Simulation summary

zinc-blende SiGe
functional: DFT-PBEsol
volume: 21.2 Å³/atom

HfSe2 (R-3m, #166), at 0.5 GPa
functional: rev-vdW-DF2
lowest optical phonon at the zone centre (negative if imaginary): 91.42 cm⁻¹
mean lattice thermal conductivity at 300 K: 7.415 W/(m K)
lattice thermal conductivity across the c axis at 300 K: 10.08 W/(m K)
lattice thermal conductivity along the c axis at 300 K: 2.087 W/(m K)
mean lattice thermal conductivity at 300 K with a single isotope of each element: 7.480 W/(m K)